- monoclinic ZrO2, diffusion of interstitial S, charge state +2: RPA+ on r²SCAN's orbitals (remark: this method missed its lab check) migration barrier (within the (1 0 0) plane) 2.39 eV
- La3Au3Sb4 (I-43d), interchange of one Au atom and one Sb atom, charge: 0: r²SCAN+rVV10 energy to exchange two nearby atoms 3.83 eV
- La2Cu2In(110) (P4/mbm), La-terminated, with 2 In beneath and, on the other side, Cu-terminated, with La2Cu2 beneath: r2SCAN mean surface energy 1.05 J/m², mean tensile surface stress averaged over directions 0.9 N/m
- Cs2HgHfCl6 (R-3m): r²SCAN+rVV10 formation energy -2.06 eV/atom